Task: estimate the optB88-vdW result for Ni3PtSi4 (Cmc2_1) (+2.25% [100]/[010] shear strain).
Answer: mean density of states in a window of roughly ±0.4 eV centred on E_F 0.295 states/eV per atom

Task: estimate the BEEF-vdW result for SnNi5 (C2/m) (non-spin-polarized).
Answer: mean density of states in a window of roughly ±0.4 eV centred on E_F 1.481 states/eV per atom

Q: What does MS-PBEl give for Mg3HfTi2Ag6 (Cmmm)?
A: The mean density of states in a window of roughly ±0.4 eV centred on E_F is 0.584 states/eV per atom, the spin polarization near E_F is 16.41 % and the largest single-site spin moment (m_max) is 0.971 Bohr magnetons.

Task: estimate the LAK result for Pt15Mn (Pm-3m).
Answer: mean density of states in a window of roughly ±0.4 eV centred on E_F 0.841 states/eV per atom, spin polarization near E_F 5.95 % and largest single-site spin moment (m_max) 4.073 Bohr magnetons

Q: What does GGA-PBEsol give for CuRh5Mn2 (I4/mmm) (at 8 GPa) (remark: not the ground state)?
A: The mean density of states in a window of roughly ±0.4 eV centred on E_F is 1.207 states/eV per atom and the largest single-site spin moment (m_max) is 2.812 Bohr magnetons.

Task: estimate the optB88-vdW result for Sc4SiPS2 (Cmme).
Answer: mean density of states in a window of roughly ±0.4 eV centred on E_F 0.265 states/eV per atom

Task: estimate the LDA result for TaNb3Pt4Si4 (Pm).
Answer: mean density of states in a window of roughly ±0.4 eV centred on E_F 0.564 states/eV per atom

Task: estimate the HSE result for TaCoIrAl5 (P1).
Answer: mean density of states in a window of roughly ±0.4 eV centred on E_F 0.313 states/eV per atom

Q: What does HSE give for Ta2Ba3O3S4 (P6_3)?
A: The mean density of states in a window of roughly ±0.4 eV centred on E_F is 0.239 states/eV per atom.

Task: estimate the HSE result for Ge3Bi2Te6 (R3m).
Answer: mean density of states in a window of roughly ±0.4 eV centred on E_F 0.182 states/eV per atom

Q: What does BEEF-vdW give for Mn5Fe6Si (Immm)?
A: The mean density of states in a window of roughly ±0.4 eV centred on E_F is 1.480 states/eV per atom, the spin polarization near E_F is 46.03 % and the largest single-site spin moment (m_max) is 2.074 Bohr magnetons.

Task: estimate the r²SCAN result for Au2Pt9Cr (P4/mmm) (in the CrPt9Cu2 lattice).
Answer: mean density of states in a window of roughly ±0.4 eV centred on E_F 0.963 states/eV per atom, spin polarization near E_F 17.82 % and largest single-site spin moment (m_max) 2.881 Bohr magnetons

Task: estimate the HSE result for Ta3TiSi2C6 (P3m1).
Answer: mean density of states in a window of roughly ±0.4 eV centred on E_F 0.178 states/eV per atom

Q: What does r²SCAN give for Mo13Ti3 (Amm2)?
A: The mean density of states in a window of roughly ±0.4 eV centred on E_F is 0.624 states/eV per atom.

Q: What does rev-vdW-DF2 give for V2W2STe7 (P3m1) (biaxially strained by +2% in the (0001) plane, cell otherwise fixed)?
A: The mean density of states in a window of roughly ±0.4 eV centred on E_F is 0.365 states/eV per atom, the spin polarization near E_F is -11.39 %, the largest single-site spin moment (m_max) is 0.911 Bohr magnetons, the strain energy E_s is 8.553 meV atom⁻¹ and the half-trace of the in-plane stress tensor (compression negative) is 2.831 GPa.

Task: estimate the OFR2 result for Ta5Nb5Mn2 (Pmm2) (Pmm2 order with 52% unlike pairs).
Answer: mean density of states in a window of roughly ±0.4 eV centred on E_F 1.028 states/eV per atom

Task: estimate the BEEF-vdW result for Pb4Sn5Si3 (P3m1).
Answer: mean density of states in a window of roughly ±0.4 eV centred on E_F 0.240 states/eV per atom

Task: estimate the mBEEF result for Sr2HfBiO6 (P21/c).
Answer: mean density of states in a window of roughly ±0.4 eV centred on E_F 0.211 states/eV per atom

Task: estimate the GGA-PBEsol result for LaCo4B (P6/mmm) (no spin).
Answer: mean density of states in a window of roughly ±0.4 eV centred on E_F 1.538 states/eV per atom and E − E(FM start) 54.26 meV per Co atom

Task: estimate the GGA-PBEsol result for Ni4MnGe6 (I-42m).
Answer: mean density of states in a window of roughly ±0.4 eV centred on E_F 0.487 states/eV per atom, spin polarization near E_F -15.45 %, Hill-averaged shear modulus G_H 41.25 GPa, polycrystalline Young's modulus (Hill) 111.5 GPa, elastic stiffness constant C11 181.6 GPa and elastic stiffness constant C12 110.9 GPa

Task: estimate the HSE result for Al8Ru2Ni3Rh3 (P4/mmm) (under biaxial strain of +1% in the (001) plane).
Answer: mean density of states in a window of roughly ±0.4 eV centred on E_F 0.245 states/eV per atom, strain energy E_s 2.883 meV atom⁻¹ and half-trace of the in-plane stress tensor (compression negative) 3.608 GPa

Q: What does GGA-PBEsol give for Zr4NiGa (P4/mcc) (at 3 GPa)?
A: The mean density of states in a window of roughly ±0.4 eV centred on E_F is 1.193 states/eV per atom.

Q: What does GGA-PBEsol give for PbMn4Sc4Si3 (I4mm) (in the ferromagnetic phase)?
A: The mean density of states in a window of roughly ±0.4 eV centred on E_F is 0.778 states/eV per atom, the spin polarization near E_F is -14.49 % and the largest single-site spin moment (m_max) is 2.095 Bohr magnetons.

Q: What does LDA give for Au9MnHf2 (P4/mmm) (in the Nb2MnAu9 lattice)?
A: The mean density of states in a window of roughly ±0.4 eV centred on E_F is 0.851 states/eV per atom, the spin polarization near E_F is -20.30 % and the largest single-site spin moment (m_max) is 4.170 Bohr magnetons.